Computed values

crystal  space group  theory  result
Y6Mg23Sn  #225  r2SCAN  average Bader volume of Y 21.6 Å^3; average Bader volume of Mg 24.6 Å^3; average Bader volume of Sn 44.4 Å^3
Pd12Cu6Bi  #148  r2SCAN  n(Bi 6p) per atom summed over filled states 3.0; DOS-weighted average of E − EF over occupied Bi 6p states -4.68 eV
Sc3Rh2Sn  #123  r2SCAN  resistivity–mean free path product along the worst axis 22.8 ×10⁻¹⁶ Ω m²
Mg7Pd2Ga2  #12  r2SCAN  elastic tensor component C46 5.6 GPa